{"compound": "Pt6InAl", "space_group": "P4/mmm", "method": "DFT-r2SCAN", "unit-cell edge length a [Å]": 3.953, "unit-cell parameter c [Å]": 7.911, "D_calc [g cm⁻³]": 17.63, "mean distance to the closest neighbouring atom [Å]": 2.745}
{"compound": "ReSeTe", "space_group": "Pm, no. 6", "method": "DFT (LDA)", "N(E) within ~0.2 eV of EF [states/eV per atom]": 0.272}
{"compound": "NbVFe", "space_group": "Imma", "system": "+2.4% biaxial strain in the (010) plane, other dimensions held", "method": "MS0", "magnetization M [Bohr magnetons per atom]": 0.23}
{"compound": "LiAlO2 (lithium aluminum oxide)", "space_group": "I-42d, no. 122", "lab value": "LiAlO2 (γ, P41212): density 2.605 g/cm³", "method": "DFT-r2SCAN", "D_calc [g cm⁻³]": 2.720, "mean distance to the closest neighbouring atom [Å]": 1.822, "unit-cell edge length a [Å]": 4.398, "unit-cell parameter c [Å]": 8.323, "mean Al-site bond distance (CN = 4) [Å]": 1.767}